We ran DFT-PBEsol on rhombohedral AuRhO2 in R-3m (+1.8% shear deformation between [1-100] and [0001]) (remark: doubtful) and found that its directional harmonic mean hole mass ⟨1/mh*⟩⁻¹ is 2.208 m0.
When ilmenite ZnSnO3 (uniaxial strain ∥ [0001]: -1%) is calculated with DFT-PBEsol, the directional harmonic mean hole mass ⟨1/mh*⟩⁻¹ is 2.602 m0, the strain energy is 0.669 meV atom⁻¹ and the stress along the uniaxial loading direction (positive for tension) is -1.683 GPa.
We ran DFT-r2SCAN on hexagonal PbTe in P6_3mc (at the lattice parameters of HgTe) and found that its directional harmonic mean hole mass ⟨1/mh*⟩⁻¹ is 0.327 m0. Measurements on unstrained PbTe (halite, Fm-3m) find a hole mass of 0.2 m_e (300 K).
When GaNbO4 in Cmmm is calculated with DFT-PBEsol, the directional harmonic mean hole mass ⟨1/mh*⟩⁻¹ is 1.756 m0, the isotropic shear modulus μ (Hill approximation) is 97.41 GPa, the Young's modulus (Voigt–Reuss–Hill average) is 251.5 GPa, the Poisson's ratio νH in the Hill approximation is 0.291 and the polycrystalline longitudinal sound velocity is 7.573 km/s.
When C6H6BrN in P21/m (at 1.5 GPa) is calculated with HSE06+D3(BJ) (remark: doubtful), the directional harmonic mean hole mass ⟨1/mh*⟩⁻¹ is 3.897 m0.
When orthorhombic ordered ZnS0.25Se0.75 in Amm2 (-1.5% uniaxial deformation along [010], cell otherwise fixed) is calculated with DFT-PBEsol, the directional harmonic mean hole mass ⟨1/mh*⟩⁻¹ is 0.278 m0, the strain energy is 2.009 meV atom⁻¹ and the stress along the uniaxial loading direction (positive for tension) is -1.795 GPa.
We ran DFT-HSE06 on Cs4RbCuSb2 in R-3m (-1% uniaxial strain along [1-100]) (remark: doubtful) and found that its directional harmonic mean hole mass ⟨1/mh*⟩⁻¹ is 0.947 m0.
We ran DFT-PBEsol on tetragonal Al2GeSe in I-42d and found that its directional harmonic mean hole mass ⟨1/mh*⟩⁻¹ is 0.521 m0, its isotropic shear modulus μ (Hill approximation) is 30.44 GPa, its Young's modulus (Voigt–Reuss–Hill average) is 78.19 GPa, its C11 is 85.64 GPa and its C12 is 49.09 GPa.